Computed values

Compound & Space group & Theory & me* [m0] \\
\hline
C10H10N2 & Fdd2 & r2SCAN+rVV10 & 4.40 \\
monoclinic CrMg2O4 & C2/c & r2SCAN+U & 2.80 \\
monoclinic CuNa2SbS3 & P21/c & DFT (r2SCAN) & 0.35 \\
monoclinic C2HAg2ClN2S2 & P21/c & r2SCAN+rVV10 & 6.80 \\
monoclinic YPmK2O4 & P2/m & DFT (r2SCAN) & 0.73 \\
RbTl2TaBr8 & P2/m & r2SCAN+rVV10 & 2.20 \\
Sr3Cu2Sc2O5Se2 & I4/mmm & DFT (r2SCAN) & 0.37 \\
monoclinic AgK2Rb3Br6 & C2/m & r2SCAN+rVV10 & 0.40 \\
monoclinic YBaBr5 & C2/c & r2SCAN+rVV10 & 1.90 \\
orthorhombic Ag8GeTe6 & Pmn21 & r2SCAN+rVV10 & 0.34 \\
tetragonal Au2MnI4 & I-42m & r2SCAN+U+rVV10 & 0.24 \\
monoclinic HfCu2SeS2 & C2/m & DFT (r2SCAN) & 0.84 \\
trigonal MnLiFr2H6 & P-3m1 & DFT (r2SCAN) & 1.70 \\
stannite-type copper cobalt tin selenide & - & DFT (r2SCAN) & 0.80 \\
orthorhombic CrFeCs2S4 & Fddd & r2SCAN+rVV10 & 2.70 \\
monoclinic YS2 (yttrium disulfide) & C2/m & DFT (r2SCAN) & 0.47 \\
orthorhombic CaBi2O10P2 & Fdd2 & DFT (r2SCAN) & 1.00 \\
orthorhombic NbYON2 & Pmc21 & DFT (r2SCAN) & 0.95 \\
monoclinic NbTiI6 & C2/m & r2SCAN+U+rVV10 & 2.30 \\
C11H12N4 & C2/c & r2SCAN+rVV10 & 6.70 \\
CsIOF4 & Pnma & DFT (r2SCAN) & 3.10 \\
GaHTe & Cm & r2SCAN+rVV10 & 0.38 \\
TlBi(SO4)2 & R-3 & DFT (r2SCAN) & 1.20 \\
orthorhombic Y2CaSe4 & Cmcm & r2SCAN+rVV10 & 0.56 \\